First-principles data

We ran transition-state theory on optB88-vdW//r2SCAN+rVV10 on H2 adsorbed on amorphous Si3N4 with 4.3 NH2 and 4.3 NH per nm², carrying the product of N-H* + Ru(C6H6)(chd) → N-Ru(C6H6)(chd·H)* (1.16 nm² cell) (remark: not checked against measurements; one patch of a glass that a learned potential made; the precursor's own reaction is doubtful; the slab has a lower form) and found that its Arrhenius activation energy of molecular desorption at 250 °C is 0.08 eV, its common logarithm of k$_{des}$ in s⁻¹ for the molecularly adsorbed species leaving intact at 150 °C is 12.0, its common logarithm of k$_{des}$ in s⁻¹ for the molecularly adsorbed species leaving intact at 250 °C is 12.2, its common logarithm of k$_{des}$ in s⁻¹ for the molecularly adsorbed species leaving intact at 350 °C is 12.3 and its common logarithm of k$_{des}$ in s⁻¹ for the molecularly adsorbed species leaving intact at 450 °C is 12.4. When an O atom (bonded to 2 In, 1 Ga and 1 Zn; to 1 In, 1 Ga and 1 Zn without the defect; 3.98 Å from the defect) at interstitial H (charge -1; as a hydroxyl; nearest metals In at 2.6 Å, Zn at 2.6 Å, Ga at 2.7 Å, In at 2.7 Å and In at 2.7 Å) in a-InGaZnO$_4$ is calculated with DFT (r2SCAN) (remark: not checked against measurements; a learned potential made the glass; metals trap two of the electrons, and in HSE06 such forms are almost never as stable as charge +1; without the cell's charged background, about 0.2 eV higher per unit of positive charge; with the core hole its sign may differ), the initial-state O 1s core-level binding energy shift relative to the O average in the defect-free film is -0.31 eV and the initial-state O 1s core-level binding energy shift relative to the same atom in the defect-free structure is 0.43 eV. When Gd,F-codoped polar orthorhombic ZrO$_2$ (Pca2₁) with Gd on 12.5% of cation sites and F on 6.25% of anion sites (fully relaxed, one Zr$_{28}$Gd$_4$O$_{60}$F$_4$ special quasirandom structure (SQS), single-domain, x_1 along the long axis and x_3 along P, with P referenced to fluorite) is calculated with DFT (PBEsol) (remark: not checked against measurements), the piezoelectric stress coefficient e$_{33}$ is -1.31 C/m², the piezoelectric stress coefficient e$_{31}$ is -1.27 C/m², the piezoelectric stress coefficient e$_{32}$ is -1.39 C/m², the piezoelectric stress coefficient e$_{15}$ is -0.18 C/m² and the piezoelectric stress coefficient e$_{24}$ is 0.70 C/m². When parallel-stacked bilayer BN sliding from the Ab Bc to the Ab Ca configuration (ε$_{xx}$ = ε$_{yy}$ = -2%, atomic planes listed from the bottom, A/B/C for anions and a/b/c for cations) is calculated with rev-vdW-DF2 (remark: not checked against measurements; sensitive to the choice of valence shells), the shear-type domain boundary energy (Frenkel-Kontorova) is 0.691 eV/nm, the tensile-type domain boundary energy (Frenkel-Kontorova) is 1.146 eV/nm and the width of a tensile stacking boundary according to the Frenkel-Kontorova model is 11.89 nm. We ran PBEsol with a finer k-mesh on r2SCAN+rVV10 geometries on a wurtzite GaN(0001) capacitor with Ti(0001) electrodes under short-circuit boundary conditions (8 cation planes thick, hcp Ti strained to fit the film, single domain) (remark: the same calculation in HSE06 missed its lab check; an electrode reconstructed; an interface reacted; carriers spilled into the film in r2SCAN+rVV10, so barriers and fields reflect a pinned band edge, not the interface; in GaN, electron barriers came out too high and hole barriers too low) and found that its n-type SBH (polarization away from the interface) is -0.18 eV, its electron barrier height for polarization directed toward the interface is 0.98 eV, its p-type SBH (polarization away from the interface) is 2.06 eV and its depth of the valence-band maximum below the electrode Fermi level (P toward the interface) is 0.90 eV. We ran DFT (r2SCAN) on a Ga atom (bonded to 4 O; 2.35 Å from the defect) at interstitial H (charge +1; as a hydroxyl; nearest metals Zn at 2.2 Å, Ga at 2.4 Å, Zn at 2.4 Å, In at 2.6 Å and In at 2.8 Å) in amorphous In-Ga-Zn oxide (In:Ga:Zn = 2:1:1) (remark: such values missed their lab check; a learned potential made the glass) and found that its C_Q (e²qQ/h) of ⁷¹Ga is 16.7 MHz and its EFG tensor asymmetry is 0.47. When SrBi3 [Pm-3m] (r2SCAN structure) is calculated with r2SCAN with spin–orbit coupling (remark: without dispersion, so weakly bound layers or chains may lie too far apart), the resistivity–mean free path product, constant-λ approximation is 16.2 ×10⁻¹⁶ Ω m². We ran DFT (r2SCAN) on interstitially incorporated Ti in amorphous W$_2$C (relaxed from the largest voids, site-averaged) (remark: a learned potential made the glass) and found that its q$_{Bader}$(Ti) at the energy minimum is 1.41 e, its Ti Bader volume at the local minimum is 8.8 Å^3, its magnetic moment of Ti at rest is 0.0 μB and its shortest Ti–X distance (X = any atom), relaxed geometry is 2.10 angstrom. We ran DFT (r2SCAN) on W on Hf's site next to a vacancy of Zr in HfZrO4 [Pc] (polar orthorhombic phase, Hf and Zr in alternate (001) planes, charge -2) (remark: such values missed their lab check) and found that its initial-state O 1s BE shift vs. pristine bulk (one atom, 0.9 Å from defect center) is 0.86 eV, its initial-state O 1s BE shift vs. pristine bulk (one atom, 2.1 Å from defect center) is -0.86 eV, its initial-state O 1s BE shift vs. pristine bulk (one atom, 2.2 Å from defect center) is 1.11 eV, its initial-state O 1s BE shift vs. pristine bulk (one atom, 2.6 Å from defect center) is 0.39 eV, its initial-state O 1s BE shift vs. pristine bulk (one atom, 2.7 Å from defect center) is 0.44 eV and its initial-state O 1s BE shift vs. pristine bulk (one atom, 2.9 Å from defect center) is -0.79 eV. When Be on Ge's site in zinc-blende GeSi [F-43m] (ordered model, charge -2, no free-carrier scattering, 1e20 defects/cm³) is calculated with HSE06 (partly with r2SCAN force constants) + T-matrix and Boltzmann transport (remark: the same calculation in r2SCAN missed its lab check on dopants that give free carriers; from a small supercell, whose images affect the defect strongly; the real, disordered material conducts heat much less well), the avg. phonon-defect scattering rate (ΔM only, f = 0.5 THz) is 0.0071 ns⁻¹, the avg. phonon-defect scattering rate (ΔM only, f = 1 THz) is 0.11 ns⁻¹, the avg. phonon-defect scattering rate (ΔM only, f = 1.5 THz) is 0.56 ns⁻¹, the avg. phonon-defect scattering rate (ΔM only, f = 2 THz) is 1.8 ns⁻¹, the avg. phonon-defect scattering rate (ΔM only, f = 3 THz) is 14 ns⁻¹ and the avg. phonon-defect scattering rate (ΔM only, f = 4 THz) is 59 ns⁻¹. We ran one-shot HSE06 on r2SCAN+rVV10 orbitals and geometries on a freestanding rutile-type TiO$_2$ (P42/mnm) nanosheet with (100) faces and a thickness of 6 cation layers (2×2 cell, with 1 × (O replaced by 2 F) on each face per 54 Å² cell) (remark: not checked against measurements; one-shot gaps come out too wide in this compound; the k-mesh can miss a band edge) and found that its electron affinity from the bulk band edge for the surface with the higher vacuum level is 4.76 eV and its electron affinity from the bulk CBM at the surface with the lower vacuum level is 4.72 eV. We ran DFT (r2SCAN) on a free-standing 0.63 nm diameter [111] nanowire of TiN [Fm-3m] (24 atoms per repeat, as Ti12N12) (remark: magnetic here, unlike the bulk, perhaps spuriously) and found that its N(E$_F$) is 0.397 states/(eV atom). We ran LAK on r2SCAN geometries on an O atom (bonded to 2 In and 1 Ga; 1.58 Å from the defect) at interstitial H (charge +1; as a hydroxyl; nearest metals In at 2.4 Å, In at 2.6 Å, In at 2.7 Å, In at 2.7 Å and Ga at 2.9 Å) in amorphous InGaO_x (In/Ga = 2/1) (remark: such values missed their lab check; a learned potential made the glass) and found that its NQCC C_Q for ¹⁷O is -2.61 MHz. We ran r2SCAN with HSE06 band edges on C replacing As in CuAu-ordered Ga$_{0.5}$Al$_{0.5}$As (atomically ordered alloy, growth limit most favourable to defect formation, carbon and arsenic chemical potentials of 0 and -0.86 eV, respectively, measured from the elements) (remark: not checked against measurements) and found that its formation energy in the -1 charge state with the Fermi level at the valence band maximum is 2.18 eV and its defect formation enthalpy with the Fermi energy at midgap is 1.26 eV. When the gas-phase dissociative electron attachment e⁻ + SiH2(OtBu) → SiH2⁻ + OtBu is calculated with r2SCAN-D4//ωB97X-D3(BJ) (remark: not checked against measurements), the thermodynamic threshold energy at 0 K is 2.53 eV. When MoO2Cl2 adsorbed on a full inhibitor layer of butyl(dimethylamino)dimethylsilane (bound by SiMe2(nBu)(NMe2) → SiC8H20N* + ½ H2; 2.0 per nm²), less one molecule per cell, on bare Mo(110) slab (in-plane cell area 1.54 nm², pressure of the gas 10 Pa) is calculated with transition-state theory on optB88-vdW//r2SCAN+rVV10 (remark: not checked against measurements; with estimated vibrations), the log10 of the equilibrium fractional coverage by the intact molecule at 400 °C, ignoring reactions is 0.0. When cyclo-CH$_2$CH$_2$CH$_2$CH$_2$CHCH_ads at the Co(0001) surface is calculated with r2SCAN+rVV10//rev-vdW-DF2 (remark: the same calculation in rev-vdW-DF2 missed its lab check), the adsorption energy ΔE$_{ads}$ (exothermic negative) is -1.29 eV and the formation energy relative to CH$_4$(g) and H$_2$(g) is 4.62 eV. When a Ga monovacancy in β-Ga$_2$O$_3$ (charge +2, spin 3/2, on the Ga site with 4 O at a mean 1.84 Å, about C1 symmetry, nucleus: O with 1 O at 1.31 Å, 6.47 Å from the atom with the most spin) is calculated with PBEsol on HSE06 geometries (remark: a lower, rearranged state exists; the state is in doubt; the ground state is unsure), the ¹⁷O A$_{iso}$ is -8.52 MHz, the ¹⁷O anisotropic HFCC A$_{aniso}$ (A∥ = A$_{iso}$ + 2A_aniso) is -29.2 MHz, the ¹⁷O quadrupolar coupling constant C$_Q$ is 14.1 MHz and the ∫(ρ↑ − ρ↓) dV over the atom's Voronoi cell is 0.589 electrons. We ran HSE06 on r2SCAN geometries on an In atom (neighbours O at 2.10, 2.11, 2.12, 2.14 and 2.36 Å; nearest metal Ga at 3.22 Å; 4.22 Å from the defect) at an O vacancy holding one H (charge 0; as H on metal; the missing O was bonded to 1 In, 1 Ga and 2 Zn; nearest metals In at 2.0 Å, In at 2.0 Å, Zn at 2.1 Å, Ga at 2.6 Å and Zn at 3.3 Å) in amorphous In-Ga-Zn oxide (In:Ga:Zn = 1:1:2) (remark: not checked against measurements; a learned potential made the glass; it may ionize in a larger cell; this method's Ga and In couplings were 30 to 70% too small in two measured radicals; the isotropic part lacks core polarization; this form is never the stable one in HSE06) and found that its isotropic hyperfine parameter a for In-115 is 156 MHz, its ¹¹⁵In hyperfine interaction along the principal axis of weakest coupling is 154 MHz, its ¹¹⁵In hyperfine coupling tensor principal component (intermediate in magnitude) is 154 MHz and its strongest principal hyperfine coupling to the indium-115 nucleus is 160 MHz. We ran PBE0-D3(BJ)/SMD//B3LYP-D4 on the cleavage of the Si–Ge bond by aqueous H$_2$F$_3$⁻ in the Si(GeH$_3$)(OH)$_2$-GeH$_3$ cluster model of SiGe (associative pathway, 3 additional explicit waters, etchant concentration 1 mol/L) (remark: this method missed its lab check) and found that its G$_{rel}$ of intermediate 3 (bond cleaved, new substituent on the central atom, 25 °C, zero at isolated reactants) is 21.4 kJ/mol, its fourth transition-state free energy with respect to infinitely separated reactants (5 hydrogen transfers, 25 °C) is 28.2 kJ/mol and its ΔG of the product complex vs. separated reactants (25 °C) is -80.5 kJ/mol. We ran PBEsol ΔSCF on r2SCAN geometries on Mg on Si's site next to a vacancy of O in alpha-quartz SiO2 [P3221] (charge -2, atom: Si with 3 O at 1.68 to 1.70 Å, 1.4 Å from the defect) (remark: such values missed their lab check; the frozen core may make Si's shifts 10 to 20% too large) and found that its Si 2p core-level shift (CLS) referenced to the ideal bulk crystal is -3.45 eV. We ran PBEsol + non-self-consistent spin-orbit coupling on rescaled r2SCAN geometries on Rh [Fm$\bar{3}$m] and found that its Fermi-level density of states D(E$_F$) of the bulk crystal is 1.24 states/(eV atom). We ran hybrid DFT (HSE06) on wurtzite Al0.75Sc0.25N with O on 12.5% of the anion sites and compensating vacancies on 4.17% of the cation sites (stress-free, one quasi-random Al34Sc12N42O6 cell) (remark: not checked against measurements) and found that its unit-cell edge length a is 3.230 angstrom and its unit-cell edge c is 4.973 angstrom. We ran harmonic transition-state theory on rev-vdW-DF2 on the reaction BH2OC(CF3)(CHC(CF3)(O))* → hfac* + BH2* on Ir(211) (hfac: hexafluoroacetylacetonate) (remark: this method missed its lab check on barriers; a bond is so stretched that an adsorbate may be little more than its pieces; a lower path, on which other bonds change too, may exist; the barrier may be far too high, as the path may not begin at the reactant's lowest pose; further bonds break past the saddle) and found that its base-10 logarithm of the forward reaction rate constant in s⁻¹ at 200 °C is 4.7, its base-10 logarithm of the forward reaction rate constant in s⁻¹ at 300 °C is 6.2 and its base-10 logarithm of the forward reaction rate constant in s⁻¹ at 400 °C is 7.1.